formula & case & functional & remark & d(As–Ga) [Å] & shortest As(surface)–O(adsorbate) bond length [Å] & d$_{max}$(As–O_ads) [Å] \\
\hline
GaAs(110) (clean surface) & surface As atom (bonded to Ga, and to 2 O of the adsorbate; 1.4 Å above the adsorbate-free surface's top heavy atom) beside reacted O3 (split into O2 (on As and Ga) and O (on Ga)), adsorbed at a surface density of 0.74 × 10¹⁴ per cm² & r2SCAN+rVV10 & other products may be lower & 2.53 & 1.87 & 1.89 \\